gas-phase dissociation SeEtCl → SeCl + C2H5
functional: CCSD(T)//ωB97X-D3(BJ)
remark: not checked against measurements
0 K bond dissociation energy: 2.61 eV